First-principles data

Crystal & Space group & Case & Method & Remark & PL band width W(300 K) for hole capture by the 0 state [eV] \\
\hline
orthorhombic Y2TiO5 & Pnma & Zr on Y's site, site 4c at 0.14 0.25 0.56 & r2SCAN with HSE06 band edges & further charges may be stable & 0.67 \\